Computed values

At the G₀W₀@r²SCAN level, ordered Mg0.75Zn0.25Te (#215) (atoms: as cut) shows a computed E_g^G₀W₀ of 3.49 eV.